We ran PET-OMat-S (machine-learned potential) on ZrMo2WTe8 [Pm] (remark: doubtful: it includes the strain energy of another functional's geometry) and found that its mixing enthalpy with respect to Pm ZrMo3Te8 and Pm ZrW3Te8 is -1.263 meV per atom.